HSE06 on r2SCAN geometries gives a Ga atom (neighbours O at 1.80, 1.82 and 1.95 Å; H at 1.59 Å; nearest metal Zn at 3.00 Å; 1.59 Å from the defect) at an O vacancy holding one H (charge -1; as H on metal; the missing O was bonded to 1 Ga and 2 Zn; nearest metals Ga at 1.8 Å, Zn at 2.1 Å, Zn at 2.6 Å, In at 2.9 Å and Ga at 3.1 Å) in reduced-density amorphous InGaZnO4 (ρ = 5.53 g cm⁻³) (remark: such values missed their lab check; a learned potential made the glass; the structure isn't a minimum in HSE06; it may ionize in a larger cell; metals trap two of the electrons, and in HSE06 such forms are almost never as stable as charge +1; includes a lasting rearrangement of the glass) a ⁷¹Ga quadrupole coupling C_Q (eQV_zz/h) of 18.0 MHz and an electric-field-gradient (EFG) asymmetry η of 0.26.